V2HfC2 [Immm]
functional: DFT (PBEsol)
density of states within about 0.2 eV of the Fermi energy: 0.339 states/eV per atom
GH: 151.2 GPa
VRH-averaged elastic modulus E: 367.7 GPa
Poisson's ratio (Hill): 0.216
longitudinal sound velocity vl (polycrystalline): 6.980 km/s
shear sound speed (polycrystalline): 4.203 km/s

Ga5N2Sb3 [R3m]
functional: DFT (PBEsol)
density of states within about 0.2 eV of the Fermi energy: 0.175 states/eV per atom

Cu3AsS4 [P-43m], -2.4% biaxial strain in the (001) plane
functional: DFT (PBEsol)
density of states within about 0.2 eV of the Fermi energy: 0.295 states/eV per atom
elastic strain energy: 5.599 meV/atom
average in-plane normal stress (+ tensile, − compressive): -2.112 GPa

Al3Cu2Au [P4/mmm]
functional: DFT (PBEsol)
density of states within about 0.2 eV of the Fermi energy: 0.241 states/eV per atom

CmPt2 [Fd-3m], +0.5% [111] uniaxial strain
functional: DFT (PBEsol)
density of states within about 0.2 eV of the Fermi energy: 0.503 states/eV per atom
maximum spin magnetic moment on a single atom: 6.692 μ_B
elastic strain energy: 0.372 meV/atom
stress along the uniaxial loading direction (positive for tension): 1.244 GPa

Hf4S [Pm-3m]
functional: WC
density of states within about 0.2 eV of the Fermi energy: 0.718 states/eV per atom

Er2NO [R-3m]
functional: DFT (r2SCAN)
remark: not the ground state
density of states within about 0.2 eV of the Fermi energy: 0.804 states/eV per atom
average Fermi velocity: 2.357 10⁵ m/s
near-EF spin polarization: -79.60 %
maximum spin magnetic moment on a single atom: 2.773 μ_B

SnLu4Te4 [C2/m]
functional: DFT (r2SCAN)
density of states within about 0.2 eV of the Fermi energy: 0.066 states/eV per atom

CoPt2Y2 [Immm], under 15 GPa pressure
functional: DFT (LDA)
density of states within about 0.2 eV of the Fermi energy: 0.823 states/eV per atom

Au3InBi [P3m1], +3% biaxial strain in the (0001) plane, other dimensions held
functional: DFT (PBEsol)
density of states within about 0.2 eV of the Fermi energy: 0.355 states/eV per atom
average in-plane normal stress (+ tensile, − compressive): 5.047 GPa

Au2Hf [I4/mmm]
functional: DFT (r2SCAN)
density of states within about 0.2 eV of the Fermi energy: 0.487 states/eV per atom
average Fermi velocity: 3.299 10⁵ m/s

A7 P, -0.5% [1-100] uniaxial strain
functional: N12
density of states within about 0.2 eV of the Fermi energy: 0.157 states/eV per atom
average Fermi velocity: 6.335 10⁵ m/s

BaCuSi [P63/mmc]
functional: hybrid DFT (HSE06)
density of states within about 0.2 eV of the Fermi energy: 0.477 states/eV per atom

InBa2SbP [P21/m], under 2 GPa pressure
functional: SCAN
density of states within about 0.2 eV of the Fermi energy: 0.475 states/eV per atom

HfVNi4Si4 [Cmmm]
functional: HSE03
density of states within about 0.2 eV of the Fermi energy: 0.328 states/eV per atom

AlFe2Se2 [I4/mmm]
functional: DFT (PBEsol)
density of states within about 0.2 eV of the Fermi energy: 0.514 states/eV per atom
near-EF spin polarization: 3.19 %
maximum spin magnetic moment on a single atom: 2.598 μ_B
magnetocrystalline anisotropy energy E_MCA (positive favors an easy axis): 0.166 meV/atom
magnetocrystalline anisotropy energy density (positive for an easy axis): 1.559 MJ/m³
orbital magnetic moment of the most magnetic element: 0.072 μ_B

Al3BN2Sb2 [Pm], on the lattice of Ga3BN2Sb2
functional: DFT (LDA)
density of states within about 0.2 eV of the Fermi energy: 0.239 states/eV per atom

In2Si5 [R-3m]
functional: MS-PBEl
remark: doubtful
density of states within about 0.2 eV of the Fermi energy: 0.358 states/eV per atom

AgPd2PtMg4 [R-3m]
functional: vdW-DF3-opt2
density of states within about 0.2 eV of the Fermi energy: 0.359 states/eV per atom

CuIrRuNb [Pmmm], under biaxial strain of -1.2% in the (001) plane
functional: revTPSS
density of states within about 0.2 eV of the Fermi energy: 0.916 states/eV per atom
average Fermi velocity: 2.813 10⁵ m/s
elastic strain energy: 5.056 meV/atom
average in-plane normal stress (+ tensile, − compressive): -4.770 GPa

ordered CaPd2As1.5Sb0.5 [P-4m2], lattice parameters set to Ba2Pd4As3Sb values
functional: HSE12s
density of states within about 0.2 eV of the Fermi energy: 0.407 states/eV per atom

Cs2NaVI6 [P-3m1]
functional: WC
remark: doubtful: the average over energy may be far from the value at the Fermi level itself, and can even change the other way
density of states within about 0.2 eV of the Fermi energy: 0.729 states/eV per atom

ZnPd2CoSc4 [R-3m]
functional: DFT (r2SCAN)
density of states within about 0.2 eV of the Fermi energy: 0.569 states/eV per atom
GH: 43.45 GPa
VRH-averaged elastic modulus E: 115.2 GPa
C11: 167.9 GPa
C12: 85.98 GPa
C13: 79.68 GPa

ReHf2S3Se3 [Cm], (001) in-plane biaxial strain of +1%, no out-of-plane cell relaxation
functional: r2SCAN+D3(BJ)-ATM
density of states within about 0.2 eV of the Fermi energy: 0.165 states/eV per atom